OFF-framework SiO₂ at 355 K and 1 bar, 10% SF6 in N2, emptied to 0.02 bar by VASP (PBE-D3) => percentage released 30.1 %